Simulation summary

According to PBE+D3, a (11$\bar{2}$0)-oriented surface of Cd$_2$CaAs$_2$ (P$\bar{3}$m1, no. 164) (4.5 Å thick film) (remark: doubtful: it includes the strain energy of another functional's geometry) has an E$_{surf}$ of 0.78 J/m^2. According to HSE06@PBE, zinc-blende SiGe (F$\bar{4}$3m, no. 216) has a calculated smallest valence-to-conduction band gap at the same k-point of 2.044 eV. According to PBEsol, Ga$_3$In$_2$As$_5$ (I$\bar{4}$m2, no. 119) has a V/N of 24.8 A^3/atom. At the HSE06@PBE level, a (110)-oriented surface of zinc-blende SiSn (d$_{slab}$ = 10.6 Å, hydrogen termination) shows a calculated smallest valence-to-conduction band gap at the same k-point of 1.610 eV.